First-principles data

(100)-oriented tetragonal AgHg2BSe4 surface [#82], 11.5 Å thick film
functional: LDA
remark: doubtful: it includes the strain energy of another functional's geometry
E_surf: 0.58 J m-2

(10-10)-oriented hexagonal Ca2MgRh3 surface [#194], 9.5 Å thick film
functional: PBEsol
E_surf: 1.32 J m-2

monoclinic CoPt4Ni3Si8 [#6]
functional: LDA
D(E) averaged from about 0.4 eV below to about 0.4 eV above E_F: 0.265 states/eV per atom

trigonal Zr6AuSn2 [#157], Au_{Zr}^{0} center (13-fold site), supercell size: 27 atoms
functional: r²SCAN+D3(BJ)+SOC
D(E) averaged from about 0.4 eV below to about 0.4 eV above E_F: 0.873 states/eV per atom

monoclinic Au5In9Sn [#8]
functional: r2SCAN
D(E) averaged from about 0.4 eV below to about 0.4 eV above E_F: 0.326 states/eV per atom

monoclinic LiH3O2 [#12], N_{O} center (3-fold site), 1 out of 16
functional: r²SCAN+D3(BJ)
total spin magnetic moment of the cell: 1 μB
maximum spin magnetic moment on a single atom: 0.169 μB

triclinic HfPtSe3Te [#1]
functional: MGGAC
remark: doubtful: the average over energy may be far from the value at the Fermi level itself, and can even change the other way
D(E) averaged from about 0.4 eV below to about 0.4 eV above E_F: 0.150 states/eV per atom

B1 AlN
functional: DSH
theoretical maximum bandgap in the neighbourhood of the Fermi energy: 6.597 eV
theoretical electronic gap between occupied and empty levels: 6.597 eV
experimental value: AlN (P63mc): band gap = 6.28 eV

cubic K2LiCrF6 [#225], Zn_{Cr} center, 1 out of 4
functional: PBEsol
total spin magnetic moment of the cell: 8 μB
maximum spin magnetic moment on a single atom: 2.485 μB

rhombohedral ZrTe2 [#166], 2D form, 4-layer
functional: HSE06+D3(BJ)
electron work function: 4.95 eV

monoclinic HfZr2S3Se3 [#8], 2D form, 2-layer
functional: r²SCAN+D3(BJ)
directionally averaged hole effective mass (harmonic mean): 0.234 m_0

(100)-oriented tetragonal LaPdGe2Si surface [#107], 4.4 Å thick film
functional: PET-OMAD-S (machine-learned potential)
E_surf: 0.83 J m-2